Computed values

Ge2BiSb3Te8 [No. 6], (001)-plane biaxial strain: +0.75%
functional: rev-vdW-DF2
longest Ge bond length in the first coordination shell: 2.885 Å
strain component in the direction normal to (001): -0.810 %

Ta2GeTe [Imm2]
functional: PBEsol
longest Ge bond length in the first coordination shell: 2.646 Å

GeSi2 [No. 12], (001)-plane biaxial strain: -4.5%
functional: PBEsol
longest Ge bond length in the first coordination shell: 2.383 Å
strain component in the direction normal to (001): 2.305 %

SnGeSi2O8 [Pmmm], +1% uniaxial strain along [010]
functional: PBEsol
longest Ge bond length in the first coordination shell: 1.979 Å
average strain perpendicular to the loading direction: -0.161 %

ordered NiGe0.125Si0.875 [No. 6], +3.6% [001] uniaxial strain
functional: PBE
longest Ge bond length in the first coordination shell: 2.702 Å
average strain perpendicular to the loading direction: -1.321 %

HfFe5Sn2Ge2 [Cm], +1% biaxial strain in the (100) plane
functional: PBE
longest Ge bond length in the first coordination shell: 3.091 Å
strain component in the direction normal to (100): -0.647 %

ordered Ge1.5Si1.5N4 [No. 5], +2.4% [100] uniaxial strain
functional: PBE
longest Ge bond length in the first coordination shell: 1.886 Å
average strain perpendicular to the loading direction: -0.567 %

PbGeCSi [No. 6], (001)-plane biaxial strain: +1%
functional: PBEsol
longest Ge bond length in the first coordination shell: 2.500 Å
strain component in the direction normal to (001): -0.311 %

Si3GeSn2 [No. 44], (001)-plane biaxial strain: +1%
functional: PBEsol
longest Ge bond length in the first coordination shell: 2.616 Å
strain component in the direction normal to (001): -0.884 %

Co6GeSi5 [No. 25], -1.5% [001] uniaxial strain
functional: PBEsol
longest Ge bond length in the first coordination shell: 2.743 Å
average strain perpendicular to the loading direction: 0.415 %

Ge3Si2C7 [No. 8], (100)-plane biaxial strain: +2.4%
functional: PBE
longest Ge bond length in the first coordination shell: 2.668 Å
strain component in the direction normal to (100): 0.321 %

GeBiSbTe4 [No. 12], (010)-plane biaxial strain: +0.5%
functional: r2SCAN
longest Ge bond length in the first coordination shell: 2.996 Å
strain component in the direction normal to (010): -0.402 %

HfPtGe2 [Pmn21], -1% biaxial strain in the (001) plane
functional: r2SCAN
longest Ge bond length in the first coordination shell: 2.784 Å
strain component in the direction normal to (001): 1.081 %

ordered Sn0.5Ge0.25Si0.25 [No. 6], -3% [001] uniaxial strain
functional: PBE
longest Ge bond length in the first coordination shell: 2.726 Å
average strain perpendicular to the loading direction: 0.608 %

HfSnGe2O8 [No. 35]
functional: PBEsol
longest Ge bond length in the first coordination shell: 1.952 Å

ordered Ge0.75Si0.25 [No. 8], (001)-plane biaxial strain: -1.5%
functional: PBEsol
longest Ge bond length in the first coordination shell: 2.456 Å
strain component in the direction normal to (001): 0.968 %

GeSi3C3Sn [Pm], -0.8% biaxial strain in the (010) plane
functional: LDA
longest Ge bond length in the first coordination shell: 2.300 Å
strain component in the direction normal to (010): 0.597 %

ordered Si2.5Ge0.5P4 [No. 6], (010)-plane biaxial strain: +1.5%
functional: PBE
longest Ge bond length in the first coordination shell: 2.421 Å
strain component in the direction normal to (010): -0.417 %

ordered GeS0.5Se0.5, 2D sheet, strained -1% along both in-plane axes
functional: PBEsol
remark: doubtful
longest Ge bond length in the first coordination shell: 2.921 Å

ordered Ge0.125Si0.875 [No. 12], (010)-plane biaxial strain: -0.75%
functional: r2SCAN
longest Ge bond length in the first coordination shell: 2.384 Å
strain component in the direction normal to (010): 0.363 %

RuCo3Ge2Si2 [Cm], -1% biaxial strain in the (001) plane
functional: PBEsol
longest Ge bond length in the first coordination shell: 2.907 Å
strain component in the direction normal to (001): 0.755 %

ordered PtGe0.5Si0.5 [No. 31], (010)-plane biaxial strain: +0.75%
functional: PBE
longest Ge bond length in the first coordination shell: 3.001 Å
strain component in the direction normal to (010): -0.880 %

Hf3GeO8 [No. 25], at 3 gigapascals
functional: PBEsol
longest Ge bond length in the first coordination shell: 1.942 Å
volume strain εV: -1.633 %

PtNiGe2 [No. 11], (001)-plane biaxial strain: +0.5%
functional: PBE
longest Ge bond length in the first coordination shell: 2.881 Å
strain component in the direction normal to (001): -0.557 %

ordered Ge0.5Si0.5O2 [No. 5], (001)-plane biaxial strain: -3.6%
functional: PBE
longest Ge bond length in the first coordination shell: 1.759 Å
strain component in the direction normal to (001): 0.928 %

Ge2SnSiO8 [No. 6], (001)-plane biaxial strain: -0.5%
functional: PBEsol
longest Ge bond length in the first coordination shell: 1.922 Å
strain component in the direction normal to (001): 0.576 %

NiGe2 [No. 64], (001)-plane biaxial strain: -2%
functional: r2SCAN
longest Ge bond length in the first coordination shell: 3.100 Å
strain component in the direction normal to (001): 1.450 %

SnGeSiN4 [No. 6], -1% [100] uniaxial strain
functional: PBEsol
longest Ge bond length in the first coordination shell: 1.886 Å
average strain perpendicular to the loading direction: 0.249 %

SnGe4SeTe4 [Cm], -2% biaxial strain in the (100) plane
functional: r2SCAN+rVV10
longest Ge bond length in the first coordination shell: 3.143 Å
strain component in the direction normal to (100): 2.006 %

ordered Ge0.25Si0.75O2 [No. 12], (100)-plane biaxial strain: +1%
functional: PBEsol
longest Ge bond length in the first coordination shell: 1.901 Å
strain component in the direction normal to (100): -0.942 %

Ge6SeTe5 [Cm], -1% biaxial strain in the (001) plane
functional: r2SCAN
longest Ge bond length in the first coordination shell: 3.277 Å
strain component in the direction normal to (001): 0.892 %

Cu2GeTe3 [Imm2]
functional: PBEsol
longest Ge bond length in the first coordination shell: 2.701 Å